Simulation summary

crystal & symmetry & case & functional & remark & relative energy (above r2SCAN's most stable site, which has S next to 5 Ta and 6 N, host N displaced off the lattice sites; without zero-point energy) [eV] \\
\hline
tantalum(III) nitride & P$\bar{6}$2m, No. 189 & S$_\text{i}$, another low site, S takes a site of N and pushes that atom out, S next to 5 Ta and 3 N, host N displaced off the lattice sites, 0.20 Å from the nearest ideal N site & PBEsol on rescaled r²SCAN geometries & not checked against measurements; the small cell strains the interstitial, raising its energy & 0.04 \\